Simulation summary

* Zr2Pt2GePb (R3m): HLE17 effective mass of electrons 0.84 mₑ
* Mg1 Pb4 S4 Se1 (C2/m, no. 12): LDA effective mass of electrons 0.20 mₑ
* Al5P2AsN2 (I-4m2): mBEEF effective mass of electrons 0.36 mₑ
* Al1 Co1 Zn1 Zr1 (F-43m, no. 216): HSE06 effective mass of electrons 1.17 mₑ